Simulation summary

acid ionization [SnCl(OH)3(H2O)2](aq) ⇌ H⁺(aq) + [SnCl(OH)4(H2O)]⁻(aq) by PBE0-D3(BJ)/SMD//B3LYP-D4 with 12 explicit outer waters (remark: the same calculation in ωB97M-V/SMD missed its lab check; the method's mean absolute error on like measurements is 2.2 log units) => acid dissociation constant (pKa) at 25 °C 5.9
amorphous InGaZnO4 (cooled at 3 K/ps), O atom (bonded to 1 In, 1 Ga and 1 Zn; 3.18 Å from the defect) at an O vacancy holding one H (charge +1; as H on metal; the missing O was bonded to 3 In and 1 Zn; nearest metals In at 2.1 Å, In at 2.1 Å, In at 2.5 Å, Zn at 2.7 Å and Ga at 3.1 Å) by HSE06 on r2SCAN geometries (remark: such values missed their lab check; a learned potential made the glass) => ¹⁷O quadrupolar coupling constant C_Q 4.64 MHz
Si–Si cleavage step in silicon wet etching by aqueous HF with H3O⁺ (cluster model Si(SiH3)2(OH)-SiH3), microsolvated by 3 additional H2O, c(preassociated etchant) = 1 mol/L, associative path by ωB97M-V/SMD//B3LYP-D4 (remark: this method missed its lab check; the change with temperature is unreliable) => Gibbs free energy barrier at 80 °C (largest rise from the reactants or any preceding minimum) 129.5 kJ mol⁻¹, log10 k (Eyring, per bond, k in s⁻¹, 80 °C, 1 M preassociated etchant) -6.3
N-adatom-covered hexagonal MoSi2(10-11) (Si-terminated), in-plane cell area 1.07 nm² by rev-vdW-DF2 (remark: not checked against measurements; the surface itself rearranges) => average formation energy per adsorbate at a coverage of 14.1 nm⁻², relative to gas-phase N2 -1.01 eV
cubic SiC (silicon carbide) (F-43m), recoil event initiated on the carbon sublattice, primary knock-on atom with 4 bonds to Si, initial velocity along [0.75 0.4 1], 54° from head-on with a bonded neighbor, aimed 1.0 Å wide of the C atom 2.9 Å ahead, 184-atom system at 0 K by r2SCAN molecular dynamics (remark: not checked against measurements; run without spin, though a magnetic state lies lower) => stored defect energy after relaxation (27.1 eV PKA) 11.53 eV
(10-12) twin interface in WC with the WC-type structure by GGA-PBEsol (remark: not checked against measurements) => grain boundary energy 2.373 J m-2
gas-phase dissociative electron attachment e⁻ + BCl2(SMe) → BCl(SMe) + Cl⁻ by CCSD(T)//ωB97X-D3(BJ) (remark: not checked against measurements) => 0 K thermochemical threshold energy 1.50 eV
isolated Ir adatom at the A step of stepped Cu(111) (square microfacet) by transition-state theory on r2SCAN+rVV10 (remark: this method missed its lab check on barriers; the adatom is metastable, as it's lower once it enters or rearranges the surface) => hopping rate per path along the step edge, at its foot, at 25 °C 82 s⁻¹, hopping rate per path along the step edge, at its foot, at 100 °C 11000 s⁻¹, hopping rate per path along the step edge, at its foot, at 250 °C 2.8e+06 s⁻¹, hopping rate per path along the step edge, at its foot, at 400 °C 6.1e+07 s⁻¹
hydroxylated m-ZrO2(-111) with 4.5 bridging OH/nm², HfCl4 adsorbed on a full inhibitor layer of butanethiol (bound by BuSH + OH* → C4H9S* + H2O; 3.0 per nm²), A = 1.33 nm² per cell by ωB97M-V//r2SCAN+rVV10 (remark: not checked against measurements) => non-dissociative adsorption energy (negative if bound) -2.81 eV
C (Fd-3m), Au on C's site, charge -1, 2 unpaired electrons, no free-carrier scattering, 1e20 defects/cm³, 300 K, relaxation-time approximation by HSE06 (partly with r2SCAN force constants) + T-matrix and Boltzmann transport (remark: the same calculation in r2SCAN missed its lab check on dopants that give free carriers; leaves out scattering by the defect's spin or reorientation; rough, as its spin state depends on the k-points) => frequency at which the cumulative κ_L reaches 50% of its total 17 THz, phonon MFP Λ at κ_cum/κ_L = 50% 69 nm
α-cristobalite SiO2(101) at a coverage of 4.9 NH2 nm⁻², reaction N-H* + AlMe2(OiPr) → N-AlMe(OiPr)* + CH4 (first ligand exchange), A = 1.63 nm² per surface cell by r2SCAN+rVV10 (remark: not checked against measurements; the surface is metastable, as it has a lower form) => ΔE_ads before reaction (negative if bound) -1.66 eV, reaction energy from separated reactants to separated products -2.28 eV, E(separated products, best site found) − E(separated reactants) -2.39 eV, energy of the adsorbed products relative to the separated reactants, before desorption -2.43 eV, E_des (product) 0.15 eV
hydroxylated MgO(111), with 13.1 bridging OH per nm², band of the O-H stretch of OH bonded to three Mg (12 modes per cell), 0.9 nm² cell by rev-vdW-DF2 => average bond length for the stretching mode 0.964 Å
the gas-phase reaction SiH3(NEtMe) → SiH2 + HNEtMe by r2SCAN-D4//PBE0-D3(BJ) (remark: not checked against measurements; the saddle lies below the separated products) => H_TS − H_reactants at 298 K, single step 253.4 kJ mol⁻¹
reaction TiCpCl3* + SiI3* → TiCpCl2* + SiClI3* on Si-terminated TiSi(210) (axes b < c < a) by harmonic transition-state theory on RPBE//rev-vdW-DF2 (remark: an adsorbate has partly split; a lower path, on which other bonds change too, may exist; a much lower path may exist; further bonds break past the saddle) => lg(k_f/s⁻¹) at 200 °C, site-normalised, unit coverages 0.4, lg(k_f/s⁻¹) at 300 °C, site-normalised, unit coverages 2.4, lg(k_f/s⁻¹) at 400 °C, site-normalised, unit coverages 3.9, log10 of the reverse reaction rate per site in s⁻¹ at unit coverages and 300 °C 2.1
H2O* dissociation to OH* + H* at the (0001) surface of ruthenium by harmonic transition-state theory on r2SCAN+rVV10//rev-vdW-DF2 (remark: the same calculation in rev-vdW-DF2 missed its lab check on barriers) => log10(k_f/s⁻¹) at 200 °C 4.9, log10(k_f/s⁻¹) at 300 °C 6.2, log10(k_f/s⁻¹) at 400 °C 7.1, log10 of the reverse reaction rate per site in s⁻¹ at unit coverages and 300 °C 0.9, log₁₀ of the surface reaction probability per collision from the gas phase at 300 °C -2.6
CH3CHCO* dissociation to CH2CHCO* + H* at the (0001) surface of cobalt by harmonic transition-state theory on RPBE//rev-vdW-DF2 => log10(k_f/s⁻¹) at 200 °C 5.6, log10(k_f/s⁻¹) at 300 °C 6.9, log10(k_f/s⁻¹) at 400 °C 7.7, log10 of the reverse reaction rate per site in s⁻¹ at unit coverages and 300 °C 6.8, log₁₀ of the surface reaction probability per collision from the gas phase at 300 °C -7.9